Within DFT-PBEsol, Hf2GeTiO8 [Pm] is found to have a density of 7.680 g/cm³, a mean distance to the nearest neighbour of 1.893 Å, a lattice constant a of 5.378 Å, a lattice constant b of 3.542 Å, a lattice constant c of 6.976 Å and a β of the conventional cell of 99.82 °.
Within DFT-PBE, PdCo3GeSi3 [Pm] is found to have a density of 7.084 g/cm³, a mean distance to the nearest neighbour of 2.312 Å, a lattice constant a of 5.331 Å, a lattice constant b of 3.193 Å, a lattice constant c of 6.060 Å and a β of the conventional cell of 90.50 °.